Calculated properties

compound	space group	theory	result
InAg14Sb	Amm2	r2SCAN	N(E_F) with SOC 0.25 per eV per atom
Fe4VTa	F-43m	r2SCAN	CIELAB lightness 82; a* 0.00; CIE b* 4; chroma in the CIE L*a*b* colour space 4
Al2V4CN	P-3m1	r2SCAN	reflectance (λ = 450 nm) 49 %; reflectance (λ = 550 nm) 47 %; reflectance (λ = 633 nm) 40 %; reflectance (λ = 650 nm) 39 %
CrIn2Tl2Cl6	C2/m	r2SCAN+U+rVV10	computed direct gap E_g^dir 1.30 eV; computed E_gap with SO coupling 1.24 eV